At the DFT-PBEsol level, ZnSc₂Se₄ spinel shows a formation energy of -1.40 eV per atom.
At the DFT-PBEsol level, TiNb2Si2 (space group P4/mbm) shows a formation energy of -0.83 eV per atom.
According to SevenNet-l3i5 (machine-learned potential), CsO₄Br (space group I4₁/amd, #141) has a formation energy of -0.42 eV per atom.
At the DFT-PBEsol level, LaCo₂Ga₅ (space group Immm, #71) shows a formation energy of -0.49 eV per atom.
At the MACE-MPA-0 (machine-learned potential) level, Ir2Rh2Zn2AlIn (space group P-42m) shows a formation energy of -0.45 eV per atom.
At the DFT-PBEsol level, NiPd₃Ti₄ (space group Cm, #8) shows a formation energy of -0.51 eV per atom.
According to DFT-HSE06, In₇GaS₈ (space group Pm, #6) (remark: doubtful: it includes the strain energy of another functional's geometry) has a formation energy of -0.61 eV per atom.
At the DFT-PBEsol level, Ta3GaN (space group Cmcm) shows a formation energy of -0.73 eV per atom.
According to DFT-PBEsol, Zr₅Ge₃N (space group P6₃/mcm, #193) has a formation energy of -1.19 eV per atom.
According to DFT-PBEsol, TlInCdGeSe₄ (space group I222, #23) has a formation energy of -0.36 eV per atom.
According to vdW-DF3-opt2, RbCuTe₃ (space group C2/c, #15) (remark: doubtful: it includes the strain energy of another functional's geometry) has a formation energy of -0.34 eV per atom.
At the rVV10 level, a sheet of RhSbS3 (space group P21/m) (1 layer) shows a formation energy of -0.37 eV per atom.